Calculated properties

| Compound | Space group | Case | Method | Remark | Result |
|---|---|---|---|---|---|
| near-interfacial O_i defect in an a-HfO2/a-In2O3 stack | - | 0.3 Å from interface 2 in a-HfO2, coordinated by 1 Hf and 2 O in the +2 charge state and by 3 Hf in the -2 charge state | HSE06 | one site in one model; one charge is only metastable; not converged with the cell's size; its depth differs with its charge; this method missed its lab check | transition level above valence band of amorphous In2O3 (0/-1) 2.13 eV; transition level below conduction band of amorphous In2O3 (0/-1) -0.10 eV; transition level above valence band of amorphous HfO2 (0/-1) 2.14 eV; transition level below conduction band of amorphous HfO2 (0/-1) 3.42 eV |
| monoclinic ZrO2 | P21/c | La on Zr's site next to Si on Zr's site, charge -1, C1 symmetry, local vibrational mode: the 2nd highest of 3, mainly a stretch of O-Si | RPBE at r²SCAN's lattice | its lab check passed, but had no case like this | harmonic wavenumber 864 cm-1 |
| rutile SnO2 | P42/mnm | (N_O–N_O) defect complex, charge +2, spin 1, about C1 symmetry, nucleus: O with 3 Sn at 2.06 Å, 3.61 Å from the atom with the most spin | r²SCAN on HSE06 geometries | in a test radical the isotropic part was over 25% off the all-electron value | isotropic ¹⁷O hyperfine coupling a -7.61 MHz; axial ¹⁷O hyperfine coupling b (A∥ = a + 2b) -2.79 MHz |
| Si–As bond cleavage in SiF3–AsH2 (cluster model of As-doped Si) by aqueous HF2⁻ | - | associative pathway, 3 additional explicit waters, etchant concentration 1 mol/L | ωB97M-V/SMD//B3LYP-D4 | this method missed its lab check | electronic energy of the first intermediate relative to the separated reactants (adduct) -78.0 kJ/mol; electronic energy of the second transition state relative to the separated reactants (Si-F forms and H transfer) -55.0 kJ/mol; electronic energy of the second intermediate relative to the separated reactants (adduct) -84.2 kJ/mol; electronic energy of the third transition state relative to the separated reactants (Si-As breaks and 2 H transfers) -62.6 kJ/mol; electronic energy of the product complex relative to the separated reactants -188.6 kJ/mol |